Computed values

wurtzite BeO in P6_3mc, H–vacancy complex (H_i–V_O), charge -1, atom: O with 4 Be at 1.58 to 1.70 Å, 2.0 Å from the defect; r²SCAN; ground-state q_Bader(O) -1.72 e; shift in the QTAIM atomic charge of O from its value in the defect-free crystal 0.00 e
[010] symmetric tilt grain boundary with (201) boundary plane in C11b MoSi2; RPBE (remark: not checked against measurements); separation work 2.88 J m-2
ZrAl3-type Pd3Tl in I4/mmm, r2SCAN structure; r2SCAN+SOC; average Fermi velocity 4.88 ×10⁵ m/s
pristine TiN(100), reaction [C6H13S]* + Ru(tmm)(CO)3 → [C6H13S]Ru(tmm)(CO)2* + CO (Ru(tmm)(CO)3 = tricarbonyl(trimethylenemethane)ruthenium) at a full inhibitor layer of hexanethiol (bound by HexSH → C6H13S* + ½ H2; 5.6 per nm²), less one molecule per cell,, 1.78 nm² cell, gas at 10 Pa; transition-state theory on r2SCAN+rVV10 (remark: not checked against measurements; a higher saddle may lie on the way; an unconfirmed saddle; its electronic state is in doubt; other bonds change too; with estimated vibrations); log10(r_net / s⁻¹) per site at 150 °C, competing reactions neglected -31.0; log10(r_net / s⁻¹) per site at 250 °C, competing reactions neglected -25.6; log10(r_net / s⁻¹) per site at 350 °C, competing reactions neglected -21.8
Ga-site-doped GaN (P63mc, [Ge]/([Ge]+[Ga]) = 2.78%, N_Ge = 1.2×10²¹ cm⁻³), periodic array of neutral dopants, at the undoped r2SCAN lattice, no spin-orbit coupling; r²SCAN (remark: the same calculation in HSE06 missed its lab check); Fermi energy E_F above the valence-band maximum (VBM) 3.591 eV; blue shift of the absorption edge 1.453 eV; electron optical mass 0.463 mₑ; intraband plasma frequency 1.91 eV
ligand exchange reaction [Fe(NH3)4(H2O)2]²⁺ + NH3 → [Fe(NH3)5(H2O)]²⁺ + H2O in water; ωB97M-V/C-PCM//B3LYP-D4 with no outer waters (remark: the same calculation in ωB97M-V/SMD missed its lab check; a species may have a lower form); common logarithm of the equilibrium binding constant at 25 °C 1.5
an isolated pair of neutral Ni and Re atoms, lowest electronic state found, relative to the separate atoms; scalar-relativistic PBE0 (remark: not checked against measurements); V(r = 0.35 Å) 7466.8 eV; V(r = 0.4 Å) 5029.8 eV; V(r = 0.45 Å) 3508.6 eV; V(r = 0.5 Å) 2514.5 eV; V(r = 0.6 Å) 1342.4 eV; V(r = 0.7 Å) 724.6 eV
free pair of neutral boron and tantalum atoms, lowest electronic state found, classical scattering by the repulsive part of the potential, by centre-of-mass energy; scalar-relativistic CCSD(T) (remark: not checked against measurements; less sure, as one determinant describes the pair poorly); diffusion cross-section Q⁽¹⁾ at E = 100 eV 2.50 Å²; diffusion cross-section Q⁽¹⁾ at E = 300 eV 1.46 Å²; diffusion cross-section Q⁽¹⁾ at E = 1000 eV 0.704 Å²; diffusion cross-section Q⁽¹⁾ at E = 3000 eV 0.321 Å²